First-principles data

Calculations on a nanosheet of Sb6SSe2Te6 [Cm] (2 layers thick) with PBE+D3(BJ) yield an average nearest-neighbour interatomic distance of 2.914 Å, a separation of the outermost nuclei along the surface normal of 17.04 Å and a mean layer spacing of 9.769 Å.

With r2SCAN+rVV10, we obtain for a nanosheet of chromium(III) oxychloride [Pmmn] (layer count 1) an average nearest-neighbour interatomic distance of 2.089 Å, a separation of the outermost nuclei along the surface normal of 5.066 Å, an a-axis length of 3.180 Å and a b lattice parameter of 3.850 Å.

Calculations on a (110) slab of RbKCl2 [P4/mmm] (9.8 Å thin film) with DFT-PBE yield an average nearest-neighbour interatomic distance of 3.218 Å, a film thickness measured between the outermost atomic centers of 6.673 Å and a shortest nearest-neighbor distance of 3.144 Å.

With DFT-PBEsol, we obtain for the (100) surface of AlPO4 [I-4] (10.1 Å film) an average nearest-neighbour interatomic distance of 1.577 Å, a film thickness measured between the outermost atomic centers of 9.251 Å and a shortest nearest-neighbor distance of 1.462 Å.

Calculations on a sheet of delta-GaSe [P63mc] (1 layer) with PBE+D3(BJ) yield an average nearest-neighbour interatomic distance of 2.463 Å, a separation of the outermost nuclei along the surface normal of 4.815 Å and an a-axis length of 3.772 Å.

With DFT-PBEsol, we obtain for a (10-10) slab of dimanganese phosphide [P-62m] (5.2 Å thin film) an average nearest-neighbour interatomic distance of 2.268 Å, a film thickness measured between the outermost atomic centers of 3.809 Å and a shortest nearest-neighbor distance of 2.236 Å.

With DFT-PBE, we obtain for the (010) surface of Fe3Co2Ni [Cmmm] (17.5 Å film) an average nearest-neighbour interatomic distance of 2.439 Å, a film thickness measured between the outermost atomic centers of 15.75 Å and a shortest nearest-neighbor distance of 2.360 Å.

Calculations on a nanosheet of HfZrSe2Te2 [P2/m] (layer count 1) with PBE+D3(BJ) yield an average nearest-neighbour interatomic distance of 2.747 Å, a separation of the outermost nuclei along the surface normal of 3.779 Å, an a-axis length of 3.760 Å and a b lattice parameter of 6.635 Å.